First-principles data

[phonons at Γ and the response to a field (r²SCAN)] ZnBe₄S₅ [I4̄, tetragonal], temperature: 900, bands: hse06, carriers: holes, doping: 19: static dielectric constant εs (AMSET input) = 7.5, effective polar-optical-phonon (POP) energy = 65 meV